Simulation summary

We ran r²SCAN on Ca4SnPbO8 [P2/m] (-3% biaxial strain in the (100) plane, other dimensions held) (remark: doubtful) and found that its harmonic mean of the directional hole effective masses is 1.894 m_e.

We ran rev-vdW-DF2 on Sn₃BaO₄ [Cm] (external pressure of 2 GPa) and found that its harmonic mean of the directional hole effective masses is 1.131 m_e.

When SnTiSi₂O₈ [Immm] is calculated with GGA-PBE, the harmonic mean of the directional hole effective masses is 1.844 m_e, the Voigt–Reuss–Hill shear modulus is 127.8 GPa, the Hill-averaged Young's modulus is 321.4 GPa, the polycrystalline Poisson's ratio ν (Hill average) is 0.257 and the longitudinal wave velocity of the polycrystalline aggregate is 8.899 km/s.

When NbLi₆AsO₈ [P2] (under uniaxial strain of +2% in the [010] direction) is calculated with RPBE (remark: doubtful), the harmonic mean of the directional hole effective masses is 1.998 m_e.

We ran GGA-PBEsol on SnHf₃O₈ [Amm2] (at the lattice parameters of Hf₃TiO₈) (remark: doubtful) and found that its harmonic mean of the directional hole effective masses is 1.323 m_e.

We ran GGA-PBEsol on ordered W₀.₇₅Mo₀.₂₅O₃ [Amm2] (under uniaxial strain of -3% in the [100] direction) (remark: doubtful) and found that its harmonic mean of the directional hole effective masses is 1.586 m_e and its strain-induced change in total energy is 8.815 meV/atom.

We ran GLLB-SC on wurtzite ZnSe [P63mc] (-3% biaxial strain in the (0001) plane) and found that its harmonic mean of the directional hole effective masses is 0.312 m_e. Measurements on unstrained ZnSe (phase not stated) find a hole mass of 0.6 m_e (300 K, zincblende and wurtzite not distinguished).

We ran r²SCAN on NbBiO₄ [P4̄m2] and found that its harmonic mean of the directional hole effective masses is 0.693 m_e.